- SrPtGeSi (Cmcm): r²SCAN states at the Fermi level per eV per atom of its element (Sr 4d) 0.35, states at the Fermi level per eV per atom of its element (Pt 5d) 0.26, states at the Fermi level per eV per atom of its element (Ge 4s) 0.064, states at the Fermi level per eV per atom of its element (Ge 4p) 0.37, states at the Fermi level per eV per atom of its element (Si 3p) 0.37